DFT results

| formula | system | theory | remark | result |
|---|---|---|---|---|
| Al_N substitutional defect in the TiN(001)/m-HfO₂(010)/TiN(001) heterostructure with 7.5 O/nm² in excess | in the interfacial atomic layer of the electrode at interface 1, 5 Ti nearest neighbours, areal density 9.4×10¹³ cm⁻² | HSE06 | one site in one model; the defect moves or rebonds away from this site; includes another atom's leaving its site; includes a wider rearrangement of the stack; a hybrid's energy for a metal is a doubtful reference; not checked against measurements | formation energy at the electrode's Fermi level (against fcc Al and N2 molecules) -2.73 eV |
| Si in place of Hf in a stack of (010) monoclinic HfO₂ between (110) W electrodes | site 2.8 Å from the electrode's outer plane (interface 1), 5 O neighbours, 9.4×10¹³ /cm² | r2SCAN | one site in one model; includes another atom's leaving its site; not checked against measurements | formation energy at the electrode's Fermi level (against Si and hcp Hf) 2.78 eV |
| interstitial C in a stack of amorphous Al2O3 between Mo(110) electrodes with 6.2 more O per nm² | in the electrode's outer plane at interface 1, 8.9×10¹³ per cm² | HSE06 | one site in one model; not checked against measurements | formation energy at the electrode's Fermi level (against graphite) -0.35 eV |
| an O vacancy in a stack of amorphous ZrO2 between TiN(001) electrodes with 5.2 more O per nm² | 6.0 Å from the electrode's outer plane at interface 1, in the amorphous ZrO2, at a site bonded to 3 Zr, 8.6×10¹³ per cm² | HSE06 | one site in one model; the defect moves or rebonds away from this site; includes another atom's leaving its site; includes a wider rearrangement of the stack; a lone defect's would differ; not checked against measurements | formation energy at the electrode's Fermi level (against O2 molecules) 3.73 eV; scavenging energy to move this site's O into the electrode (negative if favourable) (on an inner site of the electrode's N, which is pushed towards the interface or into it) 3.56 eV; scavenging energy to move this site's O into the electrode (negative if favourable) (in a vacancy of N that the electrode already has) -0.61 eV; energy to move this site's O to the nearer interface (negative if favourable) 2.60 eV |
| Si substituting for Hf in an orthorhombic Hf₀.₅Zr₀.₅O₂ capacitor with TiN(111) electrodes and 5.6 additional O atoms per nm² | site 2.0 Å from the electrode's outer plane (interface 1), 7 O neighbours, 6.3×10¹³ /cm² | r2SCAN | one site in one model; the defect moves or rebonds away from this site; not checked against measurements | formation energy at the electrode's Fermi level (against Si and hcp Hf) 2.88 eV |
| V_O defect in the TiN(001)–a-Ta₂O₅–TiN(001) sandwich | interface 1, 2.1 Å from the electrode's outermost plane, site bonded to 2 Ta and 1 Ti, 8.6×10¹³ /cm² | r2SCAN | one site in one model; not checked against measurements | formation energy at the electrode's Fermi level (against O2 molecules) 6.01 eV; scavenging energy to move this site's O into the electrode (negative if favourable) (on an inner site of the electrode's N, which is pushed towards the interface or into it) 6.50 eV; scavenging energy to move this site's O into the electrode (negative if favourable) (in a vacancy of N that the electrode already has) 1.29 eV; energy to move this site's O to the nearer interface (negative if favourable) 2.62 eV |
| C_O substitutional defect in the Ti₃AlC(001)/m-HfO₂(001)/Ti₃AlC(001) heterostructure | interface 1, 1.5 Å from the electrode's outermost plane, site bonded to 2 Hf and 1 Ti, 7.5×10¹³ /cm² | LAK | one site in one model; the defect moves or rebonds away from this site; far spins add noise; not checked against measurements | formation energy at the electrode's Fermi level (against graphite and O2 molecules) 4.64 eV |
| interstitial N in a stack of amorphous HfO2 and amorphous SiO2 between TiN(001) electrodes with 1.7 more O per nm² | 2.1 Å from the electrode's outer plane at interface 1 (with the amorphous HfO2), 8.6×10¹³ per cm² | LAK | one site in one model; the defect moves or rebonds away from this site; includes a wider rearrangement of the stack; not checked against measurements | formation energy at the electrode's Fermi level (against N2 molecules) -1.75 eV |
| O vacancy in a stack of orthorhombic Hf0.5Zr0.5O2 between W(001) electrodes with 6.0 more O per nm² | (1 Hf, 2 Zr)-coordinated site in the orthorhombic Hf₀.₅Zr₀.₅O₂ film, 6.5 Å off the outer plane of electrode atoms at interface no. 2, 7.5×10¹³ defects per cm² | HSE06 | one site in one model; includes a wider rearrangement of the stack; not checked against measurements | formation energy at the electrode's Fermi level (against O2 molecules) 5.03 eV; scavenging energy to move this site's O into the electrode (negative if favourable) (between the electrode's inner atoms) 5.32 eV; energy to move this site's O to the nearer interface (negative if favourable) 1.98 eV |
| interstitial H in a stack of monoclinic HfO2(010) between Mo(110) electrodes with 5.6 more O per nm² | within the electrode, d = 3.3 Å from interface 1, 9.4×10¹³ cm^-2 | PBEsol | one site in one model; not checked against measurements | formation energy at the electrode's Fermi level (against H2 molecules) 0.23 eV |
| Ti_Si in the Ru(0001)/a-SiO₂/Ru(0001) stack with 1.1 excess O per nm² | site 2.6 Å from the electrode's outer plane (interface 1), 4 O neighbours, 10.5×10¹³ /cm² | PBEsol | one site in one model; not checked against measurements | formation energy at the electrode's Fermi level (against hcp Ti and Si) -1.04 eV |
| C on O's site in a stack of monoclinic HfO2(001) between TaN(001) electrodes | 2.2 Å from the electrode's outer plane at interface 1, at a site bonded to 2 Hf + 1 Ta, 7.5×10¹³ per cm² | HSE06 | one site in one model; not checked against measurements | formation energy at the electrode's Fermi level (against graphite and O2 molecules) 4.99 eV |
| V_O in Ru(0001)/a-Al₂O₃/Ru(0001) | interface 2, 2.2 Å from the electrode's outermost plane, site bonded to 2 Al and 1 Ru, 10.5×10¹³ /cm² | PBEsol | one site in one model; not checked against measurements | formation energy at the electrode's Fermi level (against O2 molecules) 3.67 eV; scavenging energy to move this site's O into the electrode (negative if favourable) (between the electrode's inner atoms) 4.55 eV; energy to move this site's O to the nearer interface (negative if favourable) 0.69 eV |